Computed values

Within PBEsol, Rb4LiI5 (space group R-3m, #166) is found to have a lowest optical-branch frequency at the BZ center (negative for an imaginary mode) of -53.60 cm^-1, an average high-frequency dielectric constant of 3.093, a static refractive index n(0) averaged over directions of 1.759 and a birefringence Δn (ne − no) of 0.003.
Sc2Te3 (space group P21/m, #11) was studied in r2SCAN, where its lowest optical-branch frequency at the BZ center (negative for an imaginary mode) equals 54.47 cm^-1, its Tr(κL)/3 at 300 K equals 3.069 W m-1 K-1 and its average κL at 300 K (isotopically pure) equals 3.106 W m-1 K-1.
CuSc2ZrO (space group P4/mmm, #123) was studied in r2SCAN, where its lowest optical-branch frequency at the BZ center (negative for an imaginary mode) equals 102.5 cm^-1.
Within r2SCAN+D3(BJ), 3R-MoS2 (space group R3m, #160) (+1% uniaxial strain along [1-100]) is found to have a lowest optical-branch frequency at the BZ center (negative for an imaginary mode) of 287.3 cm^-1.
Within PET-MAD-S 1.6 (machine-learned potential), Pb4ZnS4Te (space group Imm2) is found to have a lowest optical-branch frequency at the BZ center (negative for an imaginary mode) of -63.34 cm^-1.
Pb2MnO2Cl2 (space group I4/mmm, #139) was studied in rVV10, where its lowest optical-branch frequency at the BZ center (negative for an imaginary mode) equals 42.10 cm^-1.
Within rev-vdW-DF2, Pb2SnSe2Te (space group P-3m1) (+3% biaxial strain in the (10-10) plane) is found to have a lowest optical-branch frequency at the BZ center (negative for an imaginary mode) of -49.25 cm^-1.
Mg3Al2O6 (space group R3m) (on the lattice of Mg3Ga2O6) was studied in r2SCAN, where its lowest optical-branch frequency at the BZ center (negative for an imaginary mode) equals 88.57 cm^-1, its average high-frequency dielectric constant equals 2.989, its static refractive index n(0) averaged over directions equals 1.729 and its birefringence Δn (ne − no) equals -0.031.